DFT results

crystal	symmetry	functional	remark	result
TaCoRh2	P4/mmm	PBEsol+SOC	-	electronic density of states near the Fermi level (within about 0.2 eV) 0.688 states/eV per atom
BaCa3SbTe2Cl	Immm	r²SCAN+D4	doubtful: it includes the strain energy of another functional's geometry	energy relative to the composition-weighted average of Ba4SbTe2Cl and Ca4SbTe2Cl in their I4/mmm forms 35.53 meV/atom